| compound | space group | theory | remark | energy relative to the Amm2 order with 58% unlike pairs [meV/atom] |
|---|---|---|---|---|
| hexagonal ordered Ta$_{0.5}$Nb$_{0.5}$N | P$\bar{6}$m2 | r²SCAN | doubtful: it includes the strain energy of another functional's geometry | -1.285 |